Computed values

1. BiSbSeTe2 in R3m, sheet, 1 layer: PBE+D3(BJ) cleavage energy 0.44 J/m²
2. Cu5As2O10 in P-1: r2SCAN (remark: doubtful) atomic volume 11.5 Å^3/atom
3. HfSn3O8 in C2/m, #12, S_{O} (site 3 of 3), substitution level 1/16: PBEsol (remark: doubtful: it includes the strain energy of another functional's geometry) substitution energy E_sub 3.83 eV
4. Hf2CSn MAX phase in P6_3/mmc, #194: MS2 density of states within about 0.4 eV of the Fermi energy 0.342 states/eV per atom